When interstitial O near the interface of SiO2 on Si0.5Ge0.5(001) strained to Si (0.1 Å into the Si0.5Ge0.5 from interface 1, bonded to 2 Si at charge 0, bonded to 2 Si at charge -2) is calculated with r2SCAN (remark: one site in one model; a metastable level in HSE06; its rebonding leaves an atom further out short of a bond; the same calculation in HSE06 missed its lab check), the Fermi level position above the Si0.5Ge0.5 VBM where the stable charge state changes between -1 and -2 is 0.22 eV.